Simulation summary

An O atom (bonded to 1 Ga and 2 Zn; 2.92 Å from the defect) at interstitial H (charge +1; as a hydroxyl; nearest metals Zn at 2.4 Å, Ga at 2.5 Å, Zn at 2.7 Å, Zn at 3.3 Å and Zn at 3.3 Å) in reduced-density amorphous InGaZnO4 (ρ = 4.75 g cm⁻³) was studied in r²SCAN (remark: not checked against measurements; a learned potential made the glass; includes a lasting rearrangement of the glass; without the cell's charged background, about 0.2 eV higher per unit of positive charge; with the core hole its sign may differ), where its O 1s XPS binding energy shift (initial-state approximation) referenced to the mean of all O sites in the defect-free film equals -0.51 eV and its initial-state ΔBE(O 1s) vs. the same atom without the defect equals 0.17 eV.